Computed values

Pt2GeSi in Pm, In substituting for Ge (site 4 of 4), 1 in 8 | DFT (PBEsol) | substitution energy: 0.03 eV